First-principles data

Ba2Fe2OSe2H2 (I4/mmm) by r2SCAN => second-order elastic constant C13 39.11 GPa, second-order elastic constant C33 64.95 GPa, second-order elastic constant C44 39.06 GPa, largest atomic spin magnetic moment 3.465 Bohr magnetons, Hill-averaged Poisson ratio 0.264, longitudinal wave velocity of the polycrystalline aggregate 4.370 km/s
AuZn2Ag (P4/mmm) by PBEsol => second-order elastic constant C13 122.3 GPa, second-order elastic constant C33 132.6 GPa, second-order elastic constant C44 62.59 GPa, Hill-averaged Poisson ratio 0.407
1T-HfTe2 (P-3m1) by rev-vdW-DF2 => second-order elastic constant C13 11.75 GPa, second-order elastic constant C33 40.80 GPa, second-order elastic constant C44 17.17 GPa, Hill-averaged Poisson ratio 0.195
TaAu3 (I4/mmm) by PBEsol => second-order elastic constant C13 198.7 GPa, second-order elastic constant C33 244.1 GPa, second-order elastic constant C44 108.4 GPa, Hill-averaged Poisson ratio 0.375, longitudinal wave velocity of the polycrystalline aggregate 3.884 km/s, transverse elastic wave velocity in the polycrystal 1.734 km/s
L10 VPt by r2SCAN => second-order elastic constant C13 159.7 GPa, second-order elastic constant C33 451.0 GPa, second-order elastic constant C44 168.9 GPa, Hill-averaged Poisson ratio 0.261, longitudinal wave velocity of the polycrystalline aggregate 5.642 km/s, transverse elastic wave velocity in the polycrystal 3.210 km/s
SiBr3 (hexabromodisilane) (R-3), using the SiI3 cell parameters by vdW-DF2 => second-order elastic constant C13 0.12 GPa, second-order elastic constant C33 5.72 GPa, second-order elastic constant C44 1.27 GPa, Hill-averaged Poisson ratio -0.086
VMoCo8 (P4/m) by PBEsol => second-order elastic constant C13 192.5 GPa, second-order elastic constant C33 333.8 GPa, second-order elastic constant C44 164.9 GPa, largest atomic spin magnetic moment 1.082 Bohr magnetons, Hill-averaged Poisson ratio 0.289, longitudinal wave velocity of the polycrystalline aggregate 6.382 km/s
MgSc2Se4 (magnesium scandium selenide) (I-4) by PBEsol => second-order elastic constant C13 19.60 GPa, second-order elastic constant C33 29.75 GPa, second-order elastic constant C44 11.52 GPa, Hill-averaged Poisson ratio 0.344, longitudinal wave velocity of the polycrystalline aggregate 3.021 km/s, transverse elastic wave velocity in the polycrystal 1.472 km/s